Simulation summary

At the DFT-r2SCAN level, Sc15CmO24 [R-3] shows an E_f of -3.82 eV per atom.